{"formula": "Mo2MnB2(100)", "sg": "P4/mbm", "case": "top layer half a layer of Mn, then B", "xc": "r²SCAN", "tensile surface stress averaged over directions [N/m]": 2.8}
{"formula": "ZrTi2O6(010)", "sg": "Cm", "case": "top layer ZrTi2O6, then ZrTi2O6", "xc": "r²SCAN", "tensile surface stress averaged over directions [N/m]": 1.6}
{"formula": "Ag3SbS4(100)", "sg": "Pmn21", "case": "top layer AgS, then AgSbS2", "xc": "r²SCAN", "tensile surface stress averaged over directions [N/m]": 0.1}
{"formula": "GdNi4B(10-11)", "sg": "P6/mmm", "case": "top layer half a layer of Gd, then Ni", "xc": "r²SCAN", "tensile surface stress averaged over directions [N/m]": 1.7}
{"formula": "LaGaOS2", "sg": "Pbcm", "case": "(010) surface, ending in S over La", "xc": "r²SCAN", "tensile surface stress averaged over directions [N/m]": 1.1}
{"formula": "matlockite-type BaClF", "sg": "P4/nmm", "case": "(001) surface, ending in Cl over Ba", "xc": "r²SCAN", "tensile surface stress averaged over directions [N/m]": 0.7}
{"formula": "NaGdSe2(10-14)", "sg": "R-3m", "case": "top layer NaGdSe2, then NaGdSe2", "xc": "r2SCAN+rVV10", "tensile surface stress averaged over directions [N/m]": 0.6}
{"formula": "syngenite K2Ca(SO4)2·H2O(010)", "case": "top layer K, then 2 O", "xc": "r²SCAN", "tensile surface stress averaged over directions [N/m]": 0.3}
{"formula": "BaPdSi3(100)", "sg": "I4mm", "case": "top layer BaPdSi3, then BaPdSi3", "xc": "r²SCAN", "tensile surface stress averaged over directions [N/m]": 1.5}
{"formula": "LaAg2F6(010)", "sg": "C2/m", "case": "top layer LaAg2F6, then LaAg2F6", "xc": "r²SCAN", "tensile surface stress averaged over directions [N/m]": 0.3}
{"formula": "AgSbO(SeO3)2(110)", "sg": "Cmcm", "case": "top layer O, then half a layer of Ag, Se and 3 O", "xc": "r2SCAN+rVV10", "tensile surface stress averaged over directions [N/m]": -0.1}
{"formula": "Mn3Sn2(001)", "sg": "Pnma", "case": "top layer Sn, then 2 Mn", "xc": "r²SCAN", "tensile surface stress averaged over directions [N/m]": 0.6}
{"formula": "AgCoF6(12-1)", "sg": "P-1", "case": "top layer 0.5 F (out of AgCoF2), then 0.5 F (out of 2 F), 0.5 F (out of 2 F), half a layer of AgCoF2, 1.5 F (out of 2 F), 1.5 F (out of 2 F), AgCoF1.5 (out of AgCoF2) and 2 F", "xc": "r2SCAN+U+rVV10", "tensile surface stress averaged over directions [N/m]": 0.0}
{"formula": "Hf2Te(001)", "sg": "C2/m", "case": "top layer HfTe, then Te", "xc": "r²SCAN", "tensile surface stress averaged over directions [N/m]": -0.4}
{"formula": "NbRuP(210)", "sg": "Pnma", "case": "top layer P, then Nb", "xc": "r²SCAN", "tensile surface stress averaged over directions [N/m]": 2.9}
{"formula": "Pd7Ga3(010)", "sg": "C2/m", "case": "top layer Pd7Ga3, then Pd7Ga3", "xc": "r²SCAN", "tensile surface stress averaged over directions [N/m]": 2.1}